First-principles data

* a shorted capacitor of tetragonal (P4mm) KNbO3 (001) between SrO-ended SrIrO3(001) electrodes, 17 cation planes thick, ending in NbO2, cubic perovskite SrIrO3 strained to fit the film, abrupt single-domain model, at the interface that the polarization points toward: r2SCAN+rVV10 (remark: not checked against measurements) N_contacts/A for Nb(film)–O(electrode) 6.3 per nm², minimum distance between Nb in the film and O in the electrode 1.91 angstrom, average contact length d_avg from niobium in the film to oxygen in the electrode 1.91 angstrom, N_contacts/A for O(film)–Sr(electrode) 25.4 per nm², minimum distance between O in the film and Sr in the electrode 2.91 angstrom, average contact length d_avg from oxygen in the film to strontium in the electrode 2.91 angstrom